compound & space group & case & method & remark & result \\
\hline
NaIn2GaI4 & P2/m, #10 & - & rev-vdW-DF2 & doubtful: it includes the strain energy of another functional's geometry & formation enthalpy -0.9 eV per atom \\
SrScZn4 & Pmmm, #47 & - & PBEsol & - & mean atomic volume 19 Å³ per atom \\
SrV2PdO8 & P-3, #147 & - & r2SCAN & - & wavenumber of the lowest-lying optical phonon at the Brillouin zone centre (negative if imaginary) 55.87 1/cm; relative permittivity ε_r (electronic contribution, averaged over directions) 5.383; direction-averaged n(0) 2.320; birefringence Δn (n_e − n_o) -0.241 \\
SrPb5Te6 & C2/m & at 3 GPa & r2SCAN & - & calculated direct band gap 1.321 eV \\